- Ba3 Cu1 Fe2 O9 (C2/m): r2SCAN+U minimum Fe–O interatomic distance 1.79 angstrom, minimum Cu–O interatomic distance 1.93 angstrom, minimum Ba–O interatomic distance 2.74 angstrom